When a P-for-N substitution in orthorhombic Ca3VN3 in Cmcm (8g site at (0.19, 0.62, 0.25)) is calculated with HSE06, the (+/0) CTL above the VBM is 0.22 eV, the (+/0) CTL below the CBM is 1.67 eV, the (0/-) CTL above the VBM is 1.86 eV and the (0/-) CTL below the CBM is 0.03 eV.

We ran HSE06 on an interstitial H atom in monoclinic BiSnBS4 in P21 and found that its (+/-) CTL above the VBM is 1.16 eV and its (+/-) CTL below the CBM is 0.89 eV.